Computed values

We ran DFT-r2SCAN on Sc3SiC in Cmcm and found that its free-carrier plasma frequency is 2.86 eV, its rms band velocity at the Fermi level is 3.56 ×10⁵ m/s, its electrical resistivity times electron MFP is 25.6 ×10⁻¹⁶ Ω m², its minimum plasma frequency is 1.35 eV, its largest principal value of ωp is 4.44 eV and its ρλ product along the best axis is 11.9 ×10⁻¹⁶ Ω m².

When Ta4Nb5Pd in No. 123 is calculated with DFT-r2SCAN, the free-carrier plasma frequency is 5.62 eV, the rms band velocity at the Fermi level is 4.51 ×10⁵ m/s, the electrical resistivity times electron MFP is 7.64 ×10⁻¹⁶ Ω m², the minimum plasma frequency is 4.13 eV, the largest principal value of ωp is 6.23 eV and the ρλ product along the best axis is 6.16 ×10⁻¹⁶ Ω m².

We ran r²SCAN+U on Sr6Mn3FeO14 in No. 38 and found that its free-carrier plasma frequency is 1.68 eV, its rms band velocity at the Fermi level is 5.05 ×10⁵ m/s, its electrical resistivity times electron MFP is 91.0 ×10⁻¹⁶ Ω m², its minimum plasma frequency is 0.38 eV, its largest principal value of ωp is 2.04 eV and its ρλ product along the best axis is 62.3 ×10⁻¹⁶ Ω m².

When Pd5PtCu6 in C2/m is calculated with DFT-r2SCAN, the free-carrier plasma frequency is 6.08 eV, the rms band velocity at the Fermi level is 6.46 ×10⁵ m/s, the electrical resistivity times electron MFP is 9.35 ×10⁻¹⁶ Ω m², the minimum plasma frequency is 5.32 eV, the largest principal value of ωp is 6.45 eV and the ρλ product along the best axis is 8.05 ×10⁻¹⁶ Ω m².

When La4RuCu in C2/c is calculated with DFT-r2SCAN, the free-carrier plasma frequency is 1.99 eV, the rms band velocity at the Fermi level is 2.13 ×10⁵ m/s, the electrical resistivity times electron MFP is 28.6 ×10⁻¹⁶ Ω m², the minimum plasma frequency is 1.63 eV, the largest principal value of ωp is 2.29 eV and the ρλ product along the best axis is 22.7 ×10⁻¹⁶ Ω m².

We ran DFT-r2SCAN on Hf2Rh3Al9 in No. 15 and found that its free-carrier plasma frequency is 1.34 eV, its rms band velocity at the Fermi level is 3.23 ×10⁵ m/s, its electrical resistivity times electron MFP is 96.6 ×10⁻¹⁶ Ω m², its minimum plasma frequency is 1.13 eV, its largest principal value of ωp is 1.46 eV and its ρλ product along the best axis is 82.6 ×10⁻¹⁶ Ω m².

We ran DFT-r2SCAN on BaCa2Si6 in Immm and found that its free-carrier plasma frequency is 2.40 eV, its rms band velocity at the Fermi level is 5.91 ×10⁵ m/s, its electrical resistivity times electron MFP is 52.0 ×10⁻¹⁶ Ω m², its minimum plasma frequency is 2.10 eV, its largest principal value of ωp is 2.79 eV and its ρλ product along the best axis is 41.3 ×10⁻¹⁶ Ω m².

We ran DFT-r2SCAN on AcPd3Au2 in No. 191 and found that its free-carrier plasma frequency is 4.19 eV, its rms band velocity at the Fermi level is 6.18 ×10⁵ m/s, its electrical resistivity times electron MFP is 18.8 ×10⁻¹⁶ Ω m², its minimum plasma frequency is 3.24 eV, its largest principal value of ωp is 5.63 eV and its ρλ product along the best axis is 11.5 ×10⁻¹⁶ Ω m².

We ran DFT-r2SCAN on Yb3BiRu4O14 in No. 166 and found that its free-carrier plasma frequency is 1.11 eV, its rms band velocity at the Fermi level is 0.75 ×10⁵ m/s, its electrical resistivity times electron MFP is 46.1 ×10⁻¹⁶ Ω m², its minimum plasma frequency is 0.99 eV, its largest principal value of ωp is 1.16 eV and its ρλ product along the best axis is 42.8 ×10⁻¹⁶ Ω m².

When Zr6Co2N in No. 14 is calculated with DFT-r2SCAN, the free-carrier plasma frequency is 1.68 eV, the rms band velocity at the Fermi level is 1.65 ×10⁵ m/s, the electrical resistivity times electron MFP is 30.8 ×10⁻¹⁶ Ω m², the minimum plasma frequency is 1.50 eV, the largest principal value of ωp is 1.82 eV and the ρλ product along the best axis is 25.7 ×10⁻¹⁶ Ω m².

When AuCu3-type YSn3 in Pm-3m is calculated with DFT-r2SCAN, the free-carrier plasma frequency is 7.67 eV, the rms band velocity at the Fermi level is 10.4 ×10⁵ m/s and the electrical resistivity times electron MFP is 9.29 ×10⁻¹⁶ Ω m².

When Y2RhPt in No. 225 is calculated with DFT-r2SCAN, the free-carrier plasma frequency is 6.35 eV, the rms band velocity at the Fermi level is 8.52 ×10⁵ m/s and the electrical resistivity times electron MFP is 10.5 ×10⁻¹⁶ Ω m².